Task: estimate the rev-vdW-DF2//r²SCAN+rVV10 result for (tert-butyl)phosphine adsorbed on a-SiO$_2$ with a surface OH coverage of 4.1 per nm² (1.45 nm² cell) (remark: not checked against measurements; one patch of a glass that a learned potential made; the slab has a lower form).
Answer: ΔE$_{ads}$ for the molecularly adsorbed state (negative = stable) -0.81 eV